First-principles data

- L10 NiFe (space group P4/mmm), neutral O interstitial, 32-atom cell, Fe-rich: r²SCAN ΔE_f 0.12 eV
- magnesium metagermanate (space group C2/m, #12), V_{O}[0] (next to 3 Ge and 1 Mg), 30-site supercell, all Δμ = 0 relative to the elemental phases: MACE-MPA-0 (machine-learned potential) ΔE_f 4.32 eV
- In2GaAl2P5 (space group Cm, #8), V_{Al}[0] (site 2 of 2), 30-site supercell, all Δμ = 0 relative to the elemental phases: r²SCAN ΔE_f 5.33 eV
- ordered Si0.5Ge0.5 (space group Imm2, #44), V_{Ge}[0], -1% equibiaxial strain parallel to (001) ({100} in the tetragonal frame), cell size 32 atoms, Si-rich chemical potentials: PBEsol ΔE_f 3.01 eV
- ordered Sc0.5In0.5N (space group P4/mmm, #123), O_{i}[0], 32-site supercell, all Δμ = 0 relative to the elemental phases: PBEsol ΔE_f 0.55 eV
- Sc2Ge2Te5 (space group P-3m1, #164), Te_{Ge}[0], 36-site supercell, all Δμ = 0 relative to the elemental phases: MACE-MPA-0 (machine-learned potential) (remark: doubtful: it includes the strain energy of another functional's geometry) ΔE_f 1.05 eV
- tetradymite-type Bi2Se2Te, Li_{i}[0], 35-site supercell, all Δμ = 0 relative to the elemental phases: PBE+D3(BJ) (remark: doubtful) ΔE_f -1.06 eV
- Ga2Al2BP5 (space group Cm), neutral P vacancy (next to 3 B and 1 Ga), 30-atom cell, from the pure elements: MACE-MPA-0+D3(BJ) (machine-learned potential) ΔE_f 1.36 eV
- Sn3C2Ge (space group P3m1), neutral Cu interstitial, 24-atom cell, from the pure elements: SCAN (remark: doubtful: it includes the strain energy of another functional's geometry) ΔE_f 1.20 eV
- Li4ZnCd3As4 (space group P-43m, #215), V_{As}[0], 24-site supercell, all Δμ = 0 relative to the elemental phases: PW91 (remark: doubtful: it includes the strain energy of another functional's geometry) ΔE_f 2.40 eV
- MgAg (space group P3m1, #156), V_{Mg}[0] (site 1 of 6), Mg-rich limit, 48-atom supercell: PBE (remark: doubtful: it includes the strain energy of another functional's geometry) ΔE_f 0.82 eV
- MnFe6Co (space group Amm2, #38), V_{Fe}[0] (site 1 of 4), 32-site supercell, all Δμ = 0 relative to the elemental phases: MACE-MPA-0 (machine-learned potential) ΔE_f 1.83 eV
- TiNb2TaC4 (space group P2/m, #10), Ti_{Ta}[0], 32-site supercell, all Δμ = 0 relative to the elemental phases: PET-OMat-S (machine-learned potential) ΔE_f -0.54 eV
- Mg4AlSb (space group R-3m, #166), Mg_{i}[0], 24-site supercell, all Δμ = 0 relative to the elemental phases: PBEsol ΔE_f 0.42 eV
- InGa3Se3S (space group P3m1, #156), V_{Se}[0] (site 1 of 3), 32-site supercell, all Δμ = 0 relative to the elemental phases: rVV10 (remark: doubtful: it includes the strain energy of another functional's geometry) ΔE_f 2.56 eV
- orthorhombic dinickel silicide, Ni_{Si}[0], Si-rich limit, 24-atom supercell: PET-OMat-S (machine-learned potential) ΔE_f 2.59 eV
- WO3 (space group P4/nmm), neutral W vacancy, 32-atom cell, W-rich: PBEsol (remark: doubtful: it includes the strain energy of another functional's geometry) ΔE_f 17.33 eV
- beta-Si3N4 (space group P63/m), neutral H interstitial, 28-atom cell, N-rich: r2SCAN+rVV10 (remark: doubtful: it includes the strain energy of another functional's geometry) ΔE_f 4.10 eV
- WSeTe, W_{Se}[0] in a sheet, 36-site supercell, all Δμ = 0 relative to the elemental phases: r²SCAN ΔE_f 6.10 eV
- ZrTiS2Se2 (space group P3m1, #156), V_{S}[0] (next to 3 Ti), 24-atom supercell at -3% equibiaxial strain parallel to (0001), pure elements as reservoirs: LDA (remark: doubtful: it includes the strain energy of another functional's geometry) ΔE_f 3.07 eV
- Sn2GeSi (space group R3m), neutral O interstitial, 28-atom cell, from the pure elements: PBE ΔE_f -2.95 eV
- GaCCl (space group P-3m1, #164), H_{i}[0], 24-site supercell, all Δμ = 0 relative to the elemental phases: PBE (remark: doubtful: it includes the strain energy of another functional's geometry) ΔE_f 0.47 eV
- Mg2Zn2S3Se (space group P3m1), neutral Se vacancy, 32-atom cell, from the pure elements: PET-MAD-S 1.6 (machine-learned potential) ΔE_f 4.04 eV
- calcite (calcium carbonate), V_{O}[0], 40-site supercell, all Δμ = 0 relative to the elemental phases: r2SCAN+rVV10 (remark: doubtful: it includes the strain energy of another functional's geometry) ΔE_f 5.11 eV